gas-phase ion-pair formation e⁻ + In(hmds) → In⁺ + hmds⁻ + e⁻, hmds: bis(trimethylsilyl)amido / PBE0-D3(BJ)//ωB97X-D3(BJ) (remark: not checked against measurements) / thermochemical threshold energy at 0 K 6.78 eV
the gas-phase dissociative ionization e⁻ + SiHBr3 → SiBr3⁺ + H + 2 e⁻ / CCSD(T)//ωB97X-D3(BJ) (remark: not checked against measurements) / thermochemical threshold energy at 0 K 11.34 eV
gas-phase dissociative ionization e⁻ + Zr(iPr)(OMe)3 → Zr(iPr)(OMe)2 + OCH3⁺ (rearranged) + 2 e⁻ / PBE0-D3(BJ)//ωB97X-D3(BJ) (remark: not checked against measurements) / thermochemical threshold energy at 0 K 12.22 eV
the gas-phase dissociative ionization e⁻ + HfOBr2 → HfOBr⁺ + Br + 2 e⁻ / r2SCAN-D4//ωB97X-D3(BJ) (remark: not checked against measurements) / thermochemical threshold energy at 0 K 11.98 eV
dissociative electron attachment to gas-phase WF$_4$(NH$_2$) producing WF$_4$⁻ and NH$_2$ / ωB97M-V//ωB97X-D3(BJ) (remark: not checked against measurements) / thermochemical threshold energy at 0 K 1.52 eV
the gas-phase dissociative electron attachment e⁻ + MoClBr3 → MoBr3 + Cl⁻ / PBE0-D3(BJ)//ωB97X-D3(BJ) (remark: not checked against measurements) / thermochemical threshold energy at 0 K -0.05 eV
dissociative electron attachment to gas-phase PO$_2$Cl yielding POCl⁻ + O / r2SCAN-D4//ωB97X-D3(BJ) (remark: not checked against measurements) / thermochemical threshold energy at 0 K 3.55 eV
gas-phase ion-pair formation e⁻ + CoMe(CO)3 → Co(CO)3⁺ + CH3⁻ + e⁻ / B2GP-PLYP-D3(BJ)//ωB97X-D3(BJ) (remark: not checked against measurements; a ground state's spin is unsure) / thermochemical threshold energy at 0 K 9.93 eV
dissociative electron ionisation of isolated HfCl$_3$(NSi$_2$H$_6$) to HfCl$_2$(NSi$_2$H$_6$)⁺ + Cl + 2e⁻ (cation rearranged) / r2SCAN-D4//ωB97X-D3(BJ) (remark: not checked against measurements) / thermochemical threshold energy at 0 K 11.58 eV
gas-phase ion-pair formation e⁻ + MoCp2H → MoCpH⁺ + Cp⁻ + e⁻ / B2GP-PLYP-D3(BJ)//ωB97X-D3(BJ) (remark: not checked against measurements) / thermochemical threshold energy at 0 K 9.75 eV
dissociative electron ionisation of an isolated CFClBr molecule into CFCl⁺, atomic bromine and 2 outgoing electrons / CCSD(T)//ωB97X-D3(BJ) (remark: not checked against measurements) / thermochemical threshold energy at 0 K 11.93 eV
gas-phase dissociative ionization e⁻ + Ni(CO)(CNMe) → Ni(CNMe) + CO⁺ + 2 e⁻, CNMe: methyl isocyanide / B2GP-PLYP-D3(BJ)//ωB97X-D3(BJ) (remark: not checked against measurements) / thermochemical threshold energy at 0 K 16.50 eV
the gas-phase dissociative electron attachment e⁻ + CH2SH → HSCH⁻ + H, parent molecule: sulfanylmethyl radical / PBE0-D3(BJ)//ωB97X-D3(BJ) (remark: not checked against measurements) / thermochemical threshold energy at 0 K 3.32 eV
gas-phase ion-pair formation e⁻ + GeCl3(OEt) → GeCl2(OEt)⁺ + Cl⁻ + e⁻ / PBE0-D3(BJ)//ωB97X-D3(BJ) (remark: not checked against measurements) / thermochemical threshold energy at 0 K 8.23 eV
dipolar dissociation (DD) channel e⁻ + SiF(OH) → F⁻ + [Si(OH)]⁺ + e⁻ (gas phase) / ωB97M-V//ωB97X-D3(BJ) (remark: not checked against measurements) / thermochemical threshold energy at 0 K 9.68 eV
OH⁻ formation from GeF(OH)$_2$ by gas-phase DEA with loss of neutral GeF(OH) / B2GP-PLYP-D3(BJ)//ωB97X-D3(BJ) (remark: not checked against measurements) / thermochemical threshold energy at 0 K 0.24 eV
gas-phase dissociative ionization e⁻ + RhCp(SMe2) → Rh(SMe2) + Cp⁺ + 2 e⁻ / B2GP-PLYP-D3(BJ)//ωB97X-D3(BJ) (remark: not checked against measurements; a ground state's spin is unsure) / thermochemical threshold energy at 0 K 11.41 eV
the gas-phase dissociative ionization e⁻ + P(SH)3 → P(SH)2⁺ + SH + 2 e⁻ / PBE0-D3(BJ)//ωB97X-D3(BJ) (remark: not checked against measurements) / thermochemical threshold energy at 0 K 10.00 eV
the gas-phase ion-pair formation e⁻ + TiCpBr → TiBr⁺ + Cp⁻ + e⁻ / B2GP-PLYP-D3(BJ)//ωB97X-D3(BJ) (remark: not checked against measurements) / thermochemical threshold energy at 0 K 9.83 eV
gas-phase dissociative ionization e⁻ + WF6(NMe3) → WF5(NMe3)⁺ + F + 2 e⁻ / B2GP-PLYP-D3(BJ)//ωB97X-D3(BJ) (remark: not checked against measurements) / thermochemical threshold energy at 0 K 11.45 eV
Ru(NH2)⁻ + Cl dissociation channel of electron attachment to an isolated RuCl(NH2) molecule / PBE0-D3(BJ)//ωB97X-D3(BJ) (remark: not checked against measurements; a ground state's spin is unsure) / thermochemical threshold energy at 0 K 3.42 eV
EI fragmentation AlBr$_3$(C$_2$H$_4$) + e⁻ → [C$_2$H$_4$]⁺ + AlBr$_3$ + 2e⁻ (gas phase) / r2SCAN-D4//ωB97X-D3(BJ) (remark: not checked against measurements) / thermochemical threshold energy at 0 K 10.70 eV
the gas-phase dissociative electron attachment e⁻ + IrCl2Br2 → IrClBr2⁻ + Cl / CCSD(T)//ωB97X-D3(BJ) (remark: not checked against measurements; a ground state's spin is unsure) / thermochemical threshold energy at 0 K -1.27 eV
the gas-phase dissociative ionization e⁻ + HfCl3(SMe) → HfCl2(SMe)⁺ (rearranged) + Cl + 2 e⁻ / r2SCAN-D4//ωB97X-D3(BJ) (remark: not checked against measurements) / thermochemical threshold energy at 0 K 12.49 eV
loss of H⁻ from RhHCl2 on gas-phase electron attachment to leave neutral RhCl2 / PBE0-D3(BJ)//ωB97X-D3(BJ) (remark: not checked against measurements; a ground state's spin is unsure) / thermochemical threshold energy at 0 K 1.68 eV
gas-phase ion-pair formation e⁻ + GaMe2Et → GaMeEt⁺ + CH3⁻ + e⁻ / ωB97M-V//ωB97X-D3(BJ) (remark: not checked against measurements) / thermochemical threshold energy at 0 K 8.99 eV
dissociative electron ionisation of an isolated CHF$_2$CHF$_2$ molecule into CHF$_2$CHF⁺, atomic fluorine and 2 outgoing electrons, parent molecule: 1,1,2,2-tetrafluoroethane / ωB97M-V//ωB97X-D3(BJ) / thermochemical threshold energy at 0 K 14.26 eV
gas-phase dissociative electron attachment e⁻ + Hacac → CH3C(O)CHC(CH2)OH⁻ + H, parent molecule: acetylacetone (enol) / PBE0-D3(BJ)//ωB97X-D3(BJ) (remark: not checked against measurements) / thermochemical threshold energy at 0 K 1.77 eV
the gas-phase dissociative ionization e⁻ + TaF5(CO) → TaF4(CO) + F⁺ + 2 e⁻ / ωB97M-V//ωB97X-D3(BJ) (remark: not checked against measurements) / thermochemical threshold energy at 0 K 23.41 eV
gas-phase dissociative ionization e⁻ + TaF5(PMe3) → TaF5⁺ + PMe3 + 2 e⁻ / r2SCAN-D4//ωB97X-D3(BJ) (remark: not checked against measurements) / thermochemical threshold energy at 0 K 14.58 eV
gas-phase dissociative electron attachment e⁻ + SnH2Et → SnHEt⁻ + H / B2GP-PLYP-D3(BJ)//ωB97X-D3(BJ) (remark: not checked against measurements) / thermochemical threshold energy at 0 K 0.98 eV
O⁺ fragment ion production via e⁻ + RuO$_3$F$_2$ → RuO$_2$F$_2$ + O⁺ + 2e⁻ in the gas phase / ωB97M-V//ωB97X-D3(BJ) (remark: not checked against measurements; the double hybrid and the other functionals disagree; spin-contaminated) / thermochemical threshold energy at 0 K 15.23 eV